{"formula": "Li2CuSbS4", "sg": "Pc, #7", "xc": "PET-OMAD-S (machine-learned potential)", "polycrystalline shear modulus in the Voigt-Reuss-Hill approximation [GPa]": 15.16, "modulus of elasticity (Hill average) [GPa]": 40.21, "highest Γ-point phonon frequency of the simulation cell [1/cm]": 379.8, "ΔE_mix vs. Pmn21 Cu3SbS4 and Pmn21 Li3SbS4 [meV/atom]": 3.629, "Poisson's ratio ν_H in the Hill approximation": 0.326, "polycrystalline longitudinal sound velocity [km s⁻¹]": 4.221}